a 6-atom Zn cluster on bare β-Mo2N(001), lowest heaped or upright form by DFT-PBEsol => minimum intra-cluster Zn-Zn bond length 2.54 Å, minimum distance to surface N atoms 2.12 Å, sum of the Bader charges of the cluster atoms -0.18 e, Σm_Hirshfeld over the cluster atoms (spin only) 0.0 μ_B, cluster–substrate binding energy excluding the relaxation of the detached cluster (positive = bound) 8.27 eV
Zn3 adsorbed on clean wurtzite ZnO(10-10), most stable isomer lying flat on the surface by r2SCAN+rVV10 (remark: the flat form isn't level) => minimum intra-cluster Zn-Zn bond length 2.50 Å, minimum distance to surface O atoms 1.94 Å, sum of the Bader charges of the cluster atoms 0.77 e, Σm_Hirshfeld over the cluster atoms (spin only) 0.0 μ_B, cluster–substrate binding energy excluding the relaxation of the detached cluster (positive = bound) 2.99 eV
Zn_2 cluster on monolayer MoTe2, most stable isomer lying flat on the surface by r2SCAN+rVV10 => minimum intra-cluster Zn-Zn bond length 2.73 Å, minimum distance to surface Te atoms 3.25 Å, sum of the Bader charges of the cluster atoms 0.11 e, Σm_Hirshfeld over the cluster atoms (spin only) 0.0 μ_B, cluster–substrate binding energy excluding the relaxation of the detached cluster (positive = bound) 0.60 eV